DFT results

Task: estimate the LC-ωPBE-D3(BJ)/SMD//B3LYP-D4 with no outer waters and a literature proton hydration energy result for the aqueous-phase deprotonation [Ce(C2H6O7P2)(H2O)7]²⁺ → [Ce(C2H6O7P2)(OH)(H2O)5]⁺ + H⁺ + H2O (ligand, in any protonation state: 1-hydroxyethane-1,1-diphosphonate) (remark: the same calculation in ωB97M-V/SMD missed its lab check; the method's mean absolute error on like measurements is 4.1 log units).
Answer: dissociation constant (pKa, 25 °C) -4.0

Task: estimate the ωB97M-V/SMD//B3LYP-D4 with 12 explicit outer waters result for the aqueous-phase deprotonation [Hf(H3SiO4)(OH)(H2O)5]²⁺ → [Hf(H3SiO4)(OH)2(H2O)3]⁺ + H⁺ + H2O (ligand, in any protonation state: silicate) (remark: this method missed its lab check; the method's mean absolute error on like measurements is 1.6 log units).
Answer: dissociation constant (pKa, 25 °C) -0.1 and standard Gibbs energy of reaction (Δ_rG°) at 25 °C -0.6 kJ/mol

Q: What does ωB97M-V/C-PCM//B3LYP-D4 with no outer waters and a literature proton hydration energy give for the aqueous-phase conversion of [Ru(C3H2O4)2(H2O)2]⁻ to [Ru(C3H2O4)2(OH)(H2O)]²⁻ with release of H⁺ (ligand, in any protonation state: malonate) (remark: the same calculation in ωB97M-V/SMD missed its lab check)?
A: The dissociation constant (pKa, 25 °C) is 5.4.

Task: estimate the ωB97M-V/C-PCM//B3LYP-D4 with no outer waters and a literature proton hydration energy result for the loss of H⁺ and H2O from [La(C2O4)(H2O)7]⁺ to give [La(C2O4)(OH)(H2O)5] in water (ligand, in any protonation state: oxalate) (remark: the same calculation in ωB97M-V/SMD missed its lab check).
Answer: dissociation constant (pKa, 25 °C) 11.9

Task: estimate the LC-ωPBE-D3(BJ)/SMD//B3LYP-D4 with no outer waters and a literature proton hydration energy result for the formation of neutral [Bi(C4H3O6)(H2O)3] from [Bi(C4H4O6)(H2O)5]⁺ in aqueous solution with release of H⁺ and 2 H2O (ligand, in any protonation state: L-tartrate) (remark: the same calculation in ωB97M-V/SMD missed its lab check; the method's mean absolute error on like measurements is 4.1 log units).
Answer: dissociation constant (pKa, 25 °C) -1.2

Task: estimate the PBE0-D3(BJ)/SMD//B3LYP-D4 with no outer waters and a literature proton hydration energy result for the aqueous equilibrium [ScCl(H2O)5]²⁺ ⇌ [ScCl(OH)(H2O)4]⁺ + H⁺ (remark: the same calculation in ωB97M-V/SMD missed its lab check; the method's mean absolute error on like measurements is 4.1 log units).
Answer: dissociation constant (pKa, 25 °C) 1.4

Q: What does r2SCAN-D4/SMD//B3LYP-D4 with no outer waters and a literature proton hydration energy give for the reaction [Cr(SO4)(H2O)5]⁺(aq) ⇌ [Cr(SO4)(OH)(H2O)4](aq) + H⁺(aq) (ligand, in any protonation state: sulfate) (remark: the same calculation in ωB97M-V/SMD missed its lab check; the method's mean absolute error on like measurements is 4.0 log units)?
A: The dissociation constant (pKa, 25 °C) is -0.1.

Q: What does r2SCAN-D4/SMD//B3LYP-D4 with no outer waters and a literature proton hydration energy give for the aqueous equilibrium [Mg(C2H4NO2)(H2O)4]⁺ ⇌ [Mg(C2H4NO2)(OH)(H2O)3] + H⁺ (ligand, in any protonation state: glycinate) (remark: the same calculation in ωB97M-V/SMD missed its lab check; the method's mean absolute error on like measurements is 4.0 log units)?
A: The dissociation constant (pKa, 25 °C) is 14.2.

Q: What does r2SCAN-D4/SMD//B3LYP-D4 with 12 explicit outer waters give for the formation of [Sn(C6H5O7)(H2O)]⁻ from aqueous [Sn(C6H6O7)(H2O)2] with release of H2O and H⁺ (ligand, in any protonation state: citrate) (remark: the same calculation in ωB97M-V/SMD missed its lab check; the method's mean absolute error on like measurements is 2.6 log units)?
A: The dissociation constant (pKa, 25 °C) is 1.4.

Task: estimate the ωB97M-V/SMD//B3LYP-D4 with 12 explicit outer waters result for the aqueous equilibrium [TeO2(OH)(H2O)]⁻ ⇌ [TeO3]²⁻ + H2O + H⁺ (remark: this method missed its lab check; the method's mean absolute error on like measurements is 1.6 log units).
Answer: dissociation constant (pKa, 25 °C) 10.6 and standard Gibbs energy of reaction (Δ_rG°) at 25 °C 60.2 kJ/mol

Q: What does PBE0-D3(BJ)/SMD//B3LYP-D4 with no outer waters and a literature proton hydration energy give for the aqueous equilibrium [CeF4(H2O)3]⁻ ⇌ [CeF4(OH)(H2O)]²⁻ + H2O + H⁺ (remark: the same calculation in ωB97M-V/SMD missed its lab check; the method's mean absolute error on like measurements is 4.1 log units)?
A: The dissociation constant (pKa, 25 °C) is 16.2.

Task: estimate the ωB97M-V/SMD//B3LYP-D4 with 12 explicit outer waters result for the aqueous-phase conversion of [AsO2(C2H3O2)(OH)]⁻ to [AsO3(C2H3O2)]²⁻ with release of H⁺ (ligand, in any protonation state: acetate) (remark: this method missed its lab check; the method's mean absolute error on like measurements is 1.6 log units; a species may have a lower form).
Answer: dissociation constant (pKa, 25 °C) 7.8 and standard Gibbs energy of reaction (Δ_rG°) at 25 °C 44.4 kJ/mol